Calculated properties

Crystal & Space group & Method & Field gradient Vzz (Mg) [×10²¹ V/m²] & Field gradient's asymmetry (Mg) & Quadrupole coupling size (Mg) [MHz] & Highest NQR line (Mg) [MHz] & Field gradient Vzz (Mn) [×10²¹ V/m²] & Field gradient's asymmetry (Mn) \\
\hline
MnMgAs & #129 & r²SCAN & -1.36 & 0.09 & 6.54 & 1.96 & 1.88 & 0.18 \\